Q: What does r2SCAN+rVV10 give for barium calcium nitride (BaCaN) (space group R3m, #160)?
A: The Ba 5p orbital occupancy per atom is 5.9, the centroid of the occupied Ba 5p PDOS (EF = 0) is -13.81 eV, the N 2p orbital occupancy per atom is 4.8 and the centroid of the occupied N 2p PDOS (EF = 0) is -2.21 eV.